Computed values

Within GW (G0W0@PBE), ordered Sc<sub>0.5</sub>In<sub>0.5</sub>N (R-3m) is found to have a calculated minimum direct energy gap of 3.338 eV.